* Sc2In2YN5 (No. 160): PET-OMAD-S+D3(BJ) (machine-learned potential) lowest optical phonon at the zone centre (negative if imaginary) 87.58 cm⁻¹, mean lattice thermal conductivity at 300 K 10.73 W/(m K), lattice thermal conductivity across the c axis at 300 K 11.71 W/(m K), lattice thermal conductivity along the c axis at 300 K 8.760 W/(m K), mean lattice thermal conductivity at 300 K with a single isotope of each element 10.73 W/(m K)
* ordered Ti2Ga0.5In0.5 (No. 187): DFT-PBEsol energy of formation -0.3 eV per atom
* Mg2La3Sn (No. 65): PET-OMat-S (machine-learned potential) shear modulus (Hill average) 16.86 GPa, Young's modulus (Hill average) 44.21 GPa, Poisson's ratio (Hill average) 0.311, longitudinal speed of sound in a polycrystal 3.429 km/s, transverse speed of sound in a polycrystal 1.796 km/s, elastic Debye temperature 190.5 K
* ordered Ga0.75Al0.25As0.5Sb0.5 (No. 25): MACE-MPA-0+D3(BJ) (machine-learned potential) volume 26 Å³ per atom
* brookite titanium dioxide (No. 61), +0.8% axial strain in the [001] direction: DFT (r2SCAN) lattice constant a 5.124 Å, lattice constant b 9.161 Å, lattice constant c 5.498 Å, density 4.111 g/cm³, mean distance to the nearest neighbour 1.877 Å, shortest distance from O to its first shell of neighbours 1.858 Å [observed: TiO2 (oP24, Pbca): a = 9.19 Å (on the paper's own axes); unstrained TiO2 (brookite, Pbca): density 4.17 g/cm³ (given as relative density)]
* infinite-layer SrCuO2, +2.4% axial strain in the [110] direction: DFT-PBEsol calculated band gap 0.0 eV [observed: unstrained SrCuO2 (phase not stated): optical gap 1.8 eV (charge-transfer gap)]
* LaRhSn3 (No. 107): DFT-PBEsol volume 24 Å³ per atom
* AgCuAl2 (No. 160): PET-OMat-S (machine-learned potential) volume 15 Å³ per atom